Calculated properties

Task: estimate the B3LYP-D4/C-PCM with no outer waters result for [Sc(C6H4O2)2(H2O)2]⁻(aq) (distorted octahedral, singlet, ligand bound by 4 phenolic O; ligand, in any protonation state: catecholate).
Answer: shortest bond length from Sc to the ligand's phenolic O 2.055 Å, longest bond length from Sc to the ligand's phenolic O 2.092 Å and bond length from Sc to water 2.261 Å